Calculated properties

Compound & Symmetry & Case & Functional & Remark & Result \\
\hline
Al5N2As3 & R3m & on the lattice of Ga5N2As3 & DFT (PBEsol) & - & lowest zone-center optical phonon frequency (negative if imaginary) 52.61 cm⁻¹ \\
HfGeSe4 & I41/a & -1.2% uniaxial strain along [100] & SevenNet-0 (machine-learned potential) & - & lowest zone-center optical phonon frequency (negative if imaginary) 56.33 cm⁻¹ \\
half-Heusler ZrRhBi & - & +1% biaxial strain in the (001) plane & DFT (r2SCAN) & - & lowest zone-center optical phonon frequency (negative if imaginary) 152.6 cm⁻¹; average high-frequency dielectric constant 17.52; long-wavelength index of refraction (isotropic average) 4.186 \\
KRbSe & F-43m & - & SevenNet-0 (machine-learned potential) & - & lowest zone-center optical phonon frequency (negative if imaginary) 77.86 cm⁻¹ \\
ordered CaTiSn0.5Si0.5O5 & C2 & +2.25% biaxial strain in the (010) plane & DFT (r2SCAN) & - & lowest zone-center optical phonon frequency (negative if imaginary) -197.7 cm⁻¹ \\
InAl2P3 & I-4m2 & - & MACE-MPA-0 (machine-learned potential) & - & lowest zone-center optical phonon frequency (negative if imaginary) 90.74 cm⁻¹ \\
CoPt7 & Fm-3m & - & PET-OMat-S (machine-learned potential) & - & lowest zone-center optical phonon frequency (negative if imaginary) 60.54 cm⁻¹ \\
CaPtGeSi2 & I4mm & - & DFT (r2SCAN) & - & lowest zone-center optical phonon frequency (negative if imaginary) 101.5 cm⁻¹ \\
silver gallium telluride (AgGaTe2) & I-42d & -1.5% biaxial strain in the (110) plane & DFT (r2SCAN) & - & lowest zone-center optical phonon frequency (negative if imaginary) 27.54 cm⁻¹ \\
ZrHfZn & I4mm & - & DFT (PBEsol) & - & lowest zone-center optical phonon frequency (negative if imaginary) 134.8 cm⁻¹ \\
Zr2Cu3Ga & R-3m & - & DFT (PBEsol) & - & lowest zone-center optical phonon frequency (negative if imaginary) 112.6 cm⁻¹ \\
Sn2AsTe & R-3m & - & optB86b-vdW & - & lowest zone-center optical phonon frequency (negative if imaginary) 51.68 cm⁻¹ \\
ZrPb2CGe2 & I-4m2 & - & DFT (r2SCAN) & - & lowest zone-center optical phonon frequency (negative if imaginary) -57.15 cm⁻¹ \\
Cs3Au2I & Immm & - & vdW-DF3-opt1 & - & lowest zone-center optical phonon frequency (negative if imaginary) 23.04 cm⁻¹ \\
CuAgGeS2Te & Cm & - & DFT (r2SCAN) & - & lowest zone-center optical phonon frequency (negative if imaginary) 40.21 cm⁻¹ \\
alarsite (aluminum arsenate) & - & - & hybrid DFT (HSE06) & - & lowest zone-center optical phonon frequency (negative if imaginary) 46.11 cm⁻¹ \\
ordered ScTe0.5Se1.5 & P1 & - & DFT (r2SCAN) & - & lowest zone-center optical phonon frequency (negative if imaginary) 53.23 cm⁻¹ \\
SbTe2 & C2/m & - & PET-OMAD-S+D3(BJ) (machine-learned potential) & - & lowest zone-center optical phonon frequency (negative if imaginary) 18.97 cm⁻¹ \\
GaB3As2PSb & Cm & - & PET-OMat-S (machine-learned potential) & - & lowest zone-center optical phonon frequency (negative if imaginary) 113.4 cm⁻¹ \\
ordered Sc0.5Ga0.5N & Cm & -2% uniaxial strain along [010] & DFT (PBEsol) & - & lowest zone-center optical phonon frequency (negative if imaginary) 130.7 cm⁻¹ \\
HgSn4SeTe4 & I4mm & - & DFT (r2SCAN) & doubtful: the cells may differ in a second way, such as a distortion that only some of them made, so their differences needn't come from the stated change & lowest zone-center optical phonon frequency (negative if imaginary) -58.89 cm⁻¹ \\
MnPdNi2 & P4/mmm & - & hybrid DFT (HSE06) & doubtful: it relaxed to a cell whose proportions differ from the given one's by over 8% & lowest zone-center optical phonon frequency (negative if imaginary) 144.1 cm⁻¹ \\
ordered Cd0.2Zn0.8Se0.2Te0.8 & R3m & +1.2% biaxial strain in the (10-10) plane & Stillinger-Weber (force field) & - & lowest zone-center optical phonon frequency (negative if imaginary) 34.89 cm⁻¹ \\
fluorine (F) & C2/m & at 1.5 GPa & PBEsol+D3(BJ) & - & lowest zone-center optical phonon frequency (negative if imaginary) 124.4 cm⁻¹ \\